First-principles data

Task: estimate the PBE result for the Ta_Hf defect (site 2 of 2) in Hf3ZrO8 (I-42m) (1-in-12 replacement).
Answer: calculated largest spacing between adjacent energy levels near the Fermi level 3.927 eV and calculated E_gap (HOMO-LUMO) 0.000 eV